Computed values

crystal & space group & theory & remark & ΔE (vs. C2/m phase) [meV atom⁻¹] \\
\hline
SiO2 & I41/amd, no. 141 & PBEsol & - & 16.21 \\
1T-NbTe2 & - & LDA & doubtful: it includes the strain energy of another functional's geometry & 45.25 \\